Simulation summary

Cs₂Cu₂Cd₂SeS₃ (Cm) was studied in HSE06, where its volume equals 28.8 Å³/atom.
Au substituting for Be in zinc-blende BeS (F-43m) (1 in 16) was studied in r2SCAN, where its lattice constant a equals 4.921 Å, its mean distance from the doped site to its 4 nearest neighbours equals 2.393 Å and its change in volume per atom equals 3.028 %.
A (110) slab of Nb₅Mo₄Al (P4/mmm) (film 9.1 angstroms in thickness) was studied in HSE03, where its work function equals 4.63 eV.
Within r2SCAN+D4, a Ga_Tl center in KTlO₂ (R3̄m) (1-in-13 replacement) (remark: doubtful: it includes the strain energy of another functional's geometry) is found to have a substitution energy of -2.36 eV.
LaO2 (Immm) was studied in SG4, where its computed smallest direct gap equals 2.836 eV.
Within AM05, the (10-10) surface of Ti3Cu4Si2 (P-62m) (5.2 Å film) (remark: doubtful: it includes the strain energy of another functional's geometry) is found to have a surface energy of 2.69 J/m2.
Within HSE06, VTlF₂ (R3̄m) is found to have a net moment of 0.75 μB/atom.
Within r2SCAN, a slab cut parallel to the (010) plane of Ta₂NbAsP₂ (~15 Å slab cut parallel to {10-10} of the hexagonal parent structure, with Mo occupying the outermost Ta sites) is found to have a work function of 4.43 eV.
A neutral V_Ag center (site 3 of 5) in PdAu₃Ag₅Sn₃ (P3m1) (relative to the pure elements, supercell of 48 atoms) was studied in HSE06 (remark: doubtful: it includes the strain energy of another functional's geometry), where its defect formation energy equals 1.11 eV.
Within optB88-vdW, a neutral Al_Y center in Y₂Au₃Al₄Sn (P4̄m2) (periodic cell with 40 atoms) is found to have a density of states within about 0.4 eV of the Fermi level of 0.330 states/eV per atom.
Within LDA, a Re_Si center in SiC₂N₄ (Pn3̄m) (1-in-8 replacement) is found to have a net spin moment of the cell of 0.999 μB and a largest spin moment on one atom of 0.504 μB.
Sc4Zn3Si (R-3m) was studied in r2SCAN+D3(BJ), where its density of states within about 0.2 eV of the Fermi level equals 0.630 states/eV per atom.
Within r2SCAN, a Eu_Sr center (next to 6 As and 6 Cu) in Sr₃Cu₂Fe₂As₄ (P3̄m1) (1-in-9 replacement) is found to have a density of states within about 0.4 eV of the Fermi level of 0.579 states/eV per atom, a spin polarisation near the Fermi level of 22.97 %, a net spin moment of the cell of 27.63 μB and a largest spin moment on one atom of 6.845 μB.
A neutral Sb_Ga center (site 4 of 6) in Ga₆AlSb₇ (Cm) (relative to the pure elements, supercell of 42 atoms) was studied in PBEsol, where its defect formation energy equals 1.72 eV.
Within r2SCAN, a Bi_Pb center (site 1 of 6) in Pb₆SSe₃Te₂ (Pmm2) (1-in-24 replacement) (remark: doubtful) is found to have a substitution energy of 0.97 eV.
Within HSE06, a Zr_Ti center (site 2 of 2) in Ti₈GaC₄ (I4/m) (doped with 4.17% zirconium) is found to have a density of states within about 0.4 eV of the Fermi level of 0.398 states/eV per atom.
A (101) slab of MoCr₈ (I4/mmm) (film 10.8 angstroms in thickness) was studied in LDA, where its density of states within about 0.2 eV of the Fermi level equals 0.984 states/eV per atom.
Within MACE-MPA-0 (machine-learned potential), the (010) surface of Fe2CoNi3 (Cmmm) (5.2 Å film) is found to have a surface energy of 2.40 J/m2.
Within HSE12s, NiPtCu₁₂ (P1̄) is found to have a computed band gap of 0.00 eV.
Sr₆Te₃S₂Se (C2) was studied in MACE-MPA-0 (machine-learned potential), where its transverse speed of sound in a polycrystal equals 2.328 km/s and its elastic Debye temperature equals 238.3 K.
A neutral Fᵢ center in Ba₂La₂CoTe₂O₁₂ (R3̄) (periodic cell with 38 atoms) was studied in r2SCAN, where its net spin moment of the cell equals 7 μB and its largest spin moment on one atom equals 2.944 μB.
SnGe11 (Pm) was studied in GFN1-xTB (tight binding), where its density of states within about 0.4 eV of the Fermi level equals 0.081 states/eV per atom.
Within r2SCAN, a neutral Cd-on-Mg antisite in Mg2CdZn2O5 (R-3m) (40-atom cell, from the pure elements) (remark: doubtful) is found to have a defect formation energy of 4.05 eV.
A (110) slab of arsenopyrite-type FeAsTe (film 8.2 angstroms in thickness) was studied in PBEsol, where its net moment equals 0.09 μB/atom.